DFT results

Compound, System, Theory, Remark, Result
"NH2/NH-terminated β-Si3N4(0001) (6.0 NH2 nm⁻², 6.0 NH nm⁻²)", "band of the N-C stretch of CH2 bonded to C and N (mixed with the rock of CH3 bonded to C; C-C stretch of CH3 bonded to C; one mode per cell) at the reacting site after the step N-Hf(NH2)(NEtMe)2* + NH3 → N-Hf(NH2)2(NEtMe)* + HNEtMe (earlier: Hf(NEtMe)4 binds at N-H and loses NEtMe as HNEtMe, then NH3 replaces the grafted group's NEtMe with NH2, releasing HNEtMe), 1.5 nm² surface cell", r2SCAN+rVV10, not checked against measurements; the product may have lower forms, out-of-plane IR intensity per cell 0.2 km/mol
(101)-oriented alpha-cristobalite SiO2 with 4.9 Q3 Si-OH surface sites per nm², "band of the O-H stretch of weakly hydrogen-bonded OH bonded to Si (one mode per cell) at the reacting site after the step O-H* + Hf(MeCp)2Me(OMe) → O-Hf(MeCp)2Me* + MeOH, 1.6 nm² surface cell", DFT-PBEsol, "not checked against measurements; the product may have lower forms; rough, from few k-points", in-plane IR intensity per cell (x + y) 330 km/mol
hydroxylated monoclinic HfO2(-111) slab carrying 2.3 bridging and 2.3 terminal OH groups per square nanometer, "band of the Mo-O stretch of O bonded to three Hf and Mo (mixed with the Mo-O stretch of OH bonded to Hf and Mo; Hf-O stretch of O bonded to three Hf and Mo; one mode per cell) at the reacting site after the step O-MoF5* + H2O → O-MoF4(OH)* + HF (earlier: MoF6 binds at O-H and loses F as HF), 1.3 nm² surface cell", DFT-PBEsol, "not checked against measurements; other bonds also changed, which the equation doesn't show; the product may have lower forms", out-of-plane IR intensity per cell 60 km/mol
Si(001)-(2×1) surface terminated with hydrogen except at the reaction site, "band of the Si-C stretch of CH3 bonded to Si (one mode per cell) at the reacting site after the step SiH3CH3(g) → SiH3* + CH3* (at the two atoms of one dimer (bare Si and bare Ge)), 2.4 nm² surface cell", rev-vdW-DF2, not checked against measurements; the product may have lower forms, out-of-plane IR intensity per cell 2.6 km/mol
α-Al2O3(0001) surface without adsorbates, "band of the C-H stretch of CH3 bonded to N (the higher in wavenumber of 2 such; 2 modes per cell) at the reacting site after the step SiMe2(NMe2)2 → SiMe2(NMe2)* + NMe2*, 1.4 nm² surface cell", DFT-PBEsol, "not checked against measurements; other bonds also changed, which the equation doesn't show; the product may have lower forms; rough, from few k-points", in-plane IR intensity per cell (x + y) 28 km/mol
adsorbate-free Mo(110), "band of the rock of CH3 bonded to N (mixed with the antisymmetric N-C stretch of CH3 bonded to N; the 4th highest in wavenumber of 4 such; one mode per cell) at the reacting site before the step NMe2* → MeN=CH2* + H* (earlier: NMe2 is adsorbed alone), 1.1 nm² surface cell", DFT-PBEsol, not checked against measurements, out-of-plane IR intensity per cell 0.0 km/mol
adsorbate-free Ir(111), "band of the rock of CH3 bonded to Si (the 3rd highest in wavenumber of 3 such; one mode per cell) at the reacting site before the step Cl* + SiMe3* → SiMe3Cl (earlier: SiMe3Cl dissociates at its bond to Cl), 1.0 nm² surface cell", r2SCAN+rVV10, not checked against measurements, out-of-plane IR intensity per cell 0.0 km/mol
otherwise hydrogen-covered germanium (110) face, "band of the Ge-H stretch of GeH bonded to three Ge (2 modes per cell) beside the reacting site before the step Si2H6(g) → Si2H5* + H* (at two bonded surface atoms (bare Ge and bare Ge)), 1.4 nm² surface cell", DFT-PBEsol, not checked against measurements, out-of-plane IR intensity per cell 29 km/mol